Computed values

HISS predicts that the (100) face of monoclinic Y2Al3Si2 (yttrium aluminum silicide) (space group C2/m, #12) (14.9 Å film) has a calculated bandgap energy of 0.0 eV.